Simulation summary

Within DFT-PBEsol, V on Ni's site in NiSi (space group Pnma) (remark: not checked against measurements) is found to have a formation energy relative to the most stable V site in the extreme Ni-rich limit, where a native defect has zero formation energy of 0.70 eV, a formation energy relative to the most stable V site in the extreme Si-rich limit, where a native defect has zero formation energy of 0.00 eV and a formation energy relative to the most stable V site, at the midpoint of the chemical potential range of 0.00 eV.
Within RPBE, V on Cu's site in CuAl2 (space group I4/mcm) (remark: not checked against measurements; it's magnetic in only some functionals) is found to have a formation energy relative to the most stable V site in the extreme Cu-rich limit, where a native defect has zero formation energy of 0.89 eV, a formation energy relative to the most stable V site in the extreme Al-rich limit, where a native defect has zero formation energy of 0.00 eV and a formation energy relative to the most stable V site, at the midpoint of the chemical potential range of 0.33 eV.